Computed values

Within rVV10, Ga₂Se₃ (digallium triselenide) in Cmc2₁ is found to have a highest zone-centre vibration of the computed cell of 260.9 cm⁻¹. Within DFT (r2SCAN), Zn₂CdS₃ in Cc is found to have a highest zone-centre vibration of the computed cell of 327.7 cm⁻¹. TiHfZn₂N₄ in P2/m was studied in hybrid DFT (HSE06), where its highest zone-centre vibration of the computed cell equals 706.8 cm⁻¹. Within hybrid DFT (HSE06), LuLa₃S₄TeSe in P1 is found to have a highest zone-centre vibration of the computed cell of 305.1 cm⁻¹ and an energy of mixing from Lu4S4TeSe and La4S4TeSe in the C2/m structure of 19.90 meV/atom. Within DFT (PBEsol), RhLi₃O₄ in Cmmm ((010) biaxial strain, ε_∥ = +2%, ε_⊥ = 0) is found to have a highest zone-centre vibration of the computed cell of 654.4 cm⁻¹, a largest spin moment on one atom of 0.839 μB, an energy relative to the unstrained cell of 4.665 meV/atom and a mean in-plane stress, positive in tension of 4.074 GPa. Within DFT (PBEsol), GeO₂ (germania) in C2/c is found to have a highest zone-centre vibration of the computed cell of 1042 cm⁻¹. WC-type ZrSe in P6̄m2 was studied in DFT (r2SCAN), where its highest zone-centre vibration of the computed cell equals 246.8 cm⁻¹. Within hybrid DFT (HSE06), CoPdNiCs₂S₄ in C2/m is found to have a highest zone-centre vibration of the computed cell of 380.9 cm⁻¹, a largest spin moment on one atom of 1.103 μB and an energy of mixing from Cs2Pd2CoS4 and Cs2Ni2CoS4 in the Fmmm structure of -2.596 meV/atom.